At the r²SCAN level, Ga₂TeS₂ (space group No. 109) shows an electron-phonon contribution to the band gap temperature coefficient at 300 K (fixed lattice) of -0.83 meV/K, a zero-point vibrational correction to the bandgap without lattice expansion of -135 meV and a constant-volume vibrational band-gap renormalisation at 300 K of -316 meV.